DFT results

Task: estimate the PET-OMAD-S (machine-learned potential) result for Al6As5N (space group P31m).
Answer: VRH shear modulus G 41.49 GPa, E_VRH 106.0 GPa, highest Gamma-point phonon wavenumber of the calculated cell 579.1 cm^-1, ΔH_mix relative to AlN (P63mc) and AlAs (P63mc) 88.90 meV per atom, ν_VRH 0.278 and empirical Vickers hardness estimate 6.265 GPa

Q: What does GGA-PBEsol give for an orthorhombic As2 Pd3(010) slab (space group Ibam) (film 15.4 angstroms in thickness)?
A: The density of electronic states g(E) within roughly 0.2 eV on either side of the Fermi level is 0.382 states/eV per atom.

Task: estimate the GGA-PBEsol result for a (100)-cut slab of As2 Hf1 Ni1 (around 10 Å in thickness, indices relative to the ordered structure's axes, outermost As exchanged for Sb).
Answer: E_vac − EF 4.3 eV

Task: estimate the vdW-DF-cx result for a tetragonal O1 Sc2(101) slab (space group I4₁/amd) (film 11.9 angstroms in thickness).
Answer: E_vac − EF 2.1 eV

Task: estimate the HSE result for trigonal Cs1 Mo1 O6 Te1 (space group P312) (remark: doubtful: it includes the strain energy of another functional's geometry).
Answer: ΔHf -1.5 eV/atom

Q: What does MEAM (force field) give for orthorhombic Cr1 Fe1 Mn1 Ni5 (space group Immm)?
A: The VRH shear modulus G is 67.92 GPa, the E_VRH is 180.9 GPa, the highest Gamma-point phonon wavenumber of the calculated cell is 300.4 cm^-1, the ΔH_mix relative to CrFe₂Ni₅ (I4/mmm) and CrMn₂Ni₅ (I4/mmm) is 20.87 meV per atom, the ν_VRH is 0.332 and the longitudinal wave velocity of the polycrystalline aggregate is 5.694 km s⁻¹.

Q: What does r²SCAN give for a neutral C vacancy (next to 3 Si and 1 Ti) in trigonal C4 Nb1 Si2 Ti1 (space group P3m1) (32-atom supercell, elemental reference states)?
A: The formation energy E_f is 2.5 eV.

Q: What does rVV10 give for a sheet of SnH2F2 (space group P21) (2 layers)?
A: The directionally averaged hole effective mass (harmonic mean) is 2.323 m₀.

Q: What does r2SCAN+SOC give for rhombohedral I2 K1 Tl1 (space group R3̄m) (remark: doubtful: it includes the strain energy of another functional's geometry)?
A: The ΔHf is -1.3 eV/atom.

Task: estimate the r²SCAN result for a neutral Pt vacancy in Pt2Pd9Ag (space group P4/mmm) (24-atom cell, from the pure elements).
Answer: formation energy E_f 1.3 eV

Q: What does GGA-PBEsol give for Ta2MoWSi2C6 (space group Cm)?
A: The longitudinal wave velocity of the polycrystalline aggregate is 6.091 km s⁻¹, the polycrystalline shear wave velocity is 2.963 km s⁻¹ and the θD from elastic constants is 430.3 K.

Task: estimate the GGA-PBEsol result for a tetragonal Ag1 Mn1 Zn1(100) slab (space group P4/nmm) (film 6.9 angstroms in thickness) (remark: doubtful).
Answer: mean nearest-neighbor separation 2.508 Å, distance between the top and bottom atomic planes of the slab 5.633 Å and min. internuclear distance 2.292 Å

Q: What does r²SCAN give for tetragonal Cu1 O6 Ru1 Sr2 (space group I4/m) (remark: doubtful: it relaxed to a cell whose proportions differ from the given one's by over 8%)?
A: The ΔHf is -1.9 eV/atom.

Task: estimate the HSE result for a neutral Te vacancy (site 3 of 3) in monoclinic ordered Hg₀.₆Zn₀.₄Se₀.₄Te₀.₆ (space group Cm) (30-atom supercell, elemental reference states) (remark: doubtful: it includes the strain energy of another functional's geometry).
Answer: formation energy E_f 1.6 eV

Q: What does GGA-PBEsol give for a trigonal Hg1 Se2 Te1 Zn2(112̄0) slab (space group P3m1) (film 4.2 angstroms in thickness)?
A: The E_surf is 0.2 J/m^2.

Q: What does GGA-PBEsol give for tetragonal Ca1 In1 La2 (space group P4/mmm)?
A: The density of electronic states g(E) within roughly 0.4 eV on either side of the Fermi level is 1.147 states/eV per atom.

Task: estimate the PET-OMat-S (machine-learned potential) result for a tetragonal Au1 Ni1 Pd1 Ti1(100) slab (space group I4̄m2) (film 5.8 angstroms in thickness).
Answer: E_surf 1.9 J/m^2

Q: What does SCAN0 give for cubic Al1 Au2 Hf3 (space group Fd3̄m) (remark: doubtful)?
A: The computed max. energy gap near EF is 0.523 eV and the computed E_gap (HOMO-LUMO) is 0.523 eV.

Q: What does LDA give for monoclinic Fe3 Mn2 Ni2 (space group C2/m) (remark: not the ground state)?
A: The magnetic moment is 0.1 μ_B/atom.

Task: estimate the HSE06+BSE result for a tetragonal yttrium sulfofluoride(100) slab (film 3.7 angstroms in thickness).
Answer: binding energy of the first direct exciton 2.321 eV and EX (lowest bright state) 2.152 eV

Q: What does r²SCAN give for a rhombohedral C1 Cr2 Rh2(101̄1) slab (space group R3̄m) (film 9.3 angstroms in thickness) (remark: doubtful)?
A: The magnetic moment is 0.3 μ_B/atom.

Task: estimate the N12 result for a Pt substitutional on Ta (site 1 of 2) in 4Hb-tantalum disulphide (space group P6₃/mmc) (substituted fraction x = 1/12).
Answer: density of electronic states g(E) within roughly 0.4 eV on either side of the Fermi level 0.493 states/eV per atom

Task: estimate the r²SCAN result for a monoclinic Al1 Ga3 Zr3(100) slab (space group C2/m) (film 9.7 angstroms in thickness).
Answer: density of electronic states g(E) within roughly 0.2 eV on either side of the Fermi level 0.424 states/eV per atom

Task: estimate the HSE result for RuCuAl4 (space group P4/nbm).
Answer: density of electronic states g(E) within roughly 0.4 eV on either side of the Fermi level 0.338 states/eV per atom